Simulation summary

## NbRuSi (niobium ruthenium silicide) [P-6m2, #187], +2% equibiaxial strain in (10-10)
MS1 results
density of states within about 0.2 eV of the Fermi energy: 0.514 states/eV per atom
⟨vF⟩: 5.420 10⁵ m/s
E_strain: 13.53 meV atom⁻¹
average in-plane stress (tensile positive): 7.329 GPa

## Ta2WRu2 [I4mm], on the lattice of Ta2WMo2
DFT (PBEsol) results
density of states within about 0.2 eV of the Fermi energy: 1.517 states/eV per atom
intraband plasma frequency ωp (isotropic average): 4.173 eV
bare in-plane plasma frequency ωp,ab: 4.329 eV
c-axis Drude plasma frequency: 3.843 eV
(ρλ)_avg over directions: 8.219 10⁻¹⁶ Ω m²
ρλ figure of merit for basal-plane transport: 7.662 10⁻¹⁶ Ω m²

## Ta-Nb compound Ta3Nb [Cmcm, #63]
WC results
density of states within about 0.2 eV of the Fermi energy: 1.353 states/eV per atom

## B19 PtV
HSE06 hybrid DFT results
density of states within about 0.2 eV of the Fermi energy: 0.744 states/eV per atom
⟨vF⟩: 4.146 10⁵ m/s

## Ti-W compound Ti2W7 [P-3m1, #164]
optB88-vdW results
density of states within about 0.2 eV of the Fermi energy: 0.740 states/eV per atom

## KTlSi [P-6m2]
r2SCAN+D4 results
density of states within about 0.2 eV of the Fermi energy: 0.077 states/eV per atom

## TaRu5Si4 (tantalum ruthenium silicide) [P4/mmm, #123]
DFT-LDA results
density of states within about 0.2 eV of the Fermi energy: 0.361 states/eV per atom

## Pt-Ag compound PtAg3 [Pm-3m, #221], ε_[111] = +3%, uniaxial
MS-PBEl results
density of states within about 0.2 eV of the Fermi energy: 0.308 states/eV per atom
E_strain: 6.271 meV atom⁻¹
applied uniaxial stress (σ > 0 for tension): 4.420 GPa

## Y-Al-Sn compound YAlSn [P-6m2, #187]
DFT (PBEsol) results
density of states within about 0.2 eV of the Fermi energy: 0.195 states/eV per atom
⟨vF⟩: 4.511 10⁵ m/s
shear modulus (VRH average): 38.16 GPa
polycrystalline Young's modulus (Hill): 97.03 GPa
elastic constant C11: 130.5 GPa
elastic constant C12: 72.96 GPa

## Nb3Pd [Pm-3n]
AM05 results
density of states within about 0.2 eV of the Fermi energy: 1.270 states/eV per atom

## Ta-Ag-Co compound TaAgCo2 [P4/mmm, #123]
WC results
remark: doubtful: the average over energy may be far from the value at the Fermi level itself, and can even change the other way
density of states within about 0.2 eV of the Fermi energy: 0.433 states/eV per atom

## CdZnOS [P4/nmm]
v2-sregTM results
density of states within about 0.2 eV of the Fermi energy: 0.214 states/eV per atom

## Y-Zn-Ga compound YZn2Ga2 [I4/mmm, #139], P = 4.5 GPa
r2SCAN+SOC results
density of states within about 0.2 eV of the Fermi energy: 0.220 states/eV per atom

## dimolybdenum nitride [R-3m, #166], P = 8 GPa
DFT-LDA results
density of states within about 0.2 eV of the Fermi energy: 0.546 states/eV per atom
⟨vF⟩: 4.335 10⁵ m/s

## PtPdMg2Sr2Si4 [C222, #21], +2.25% equibiaxial strain in (100)
HSE06 hybrid DFT results
density of states within about 0.2 eV of the Fermi energy: 0.257 states/eV per atom
E_strain: 10.46 meV atom⁻¹
average in-plane stress (tensile positive): 3.709 GPa

## delta′-niobium(III) nitride [P63/mmc, #194]
DFT-LDA results
density of states within about 0.2 eV of the Fermi energy: 0.201 states/eV per atom
⟨vF⟩: 4.885 10⁵ m/s